DFT results

Zn$_{7}$S$_{4}$Te$_{3}$ [R3m, No. 160]
functional: DFT-r2SCAN
volume: 23.3 Å³/atom

W$_{3}$Nb [P4/mmm, No. 123]
functional: DFT (LDA)
minimum optical phonon frequency ω$_{min}$ at the Γ point (imaginary modes negative): 149.9 cm-1

Pt$_{5}$PdCo$_{2}$ [I4/mmm, No. 139], -1.2% uniaxial deformation along [001]
functional: AM05
net magnetization: 0.73 μB per atom

BiMgO$_{3}$ [R$\bar{3}$, No. 148], (10$\bar{1}$0) in-plane biaxial strain of +1%
functional: DFT-r2SCAN
strain-induced change in total energy: 2.037 meV per atom
average in-plane stress (σ$_{xx}$ + σ$_{yy}$)/2 (tensile > 0): 2.402 GPa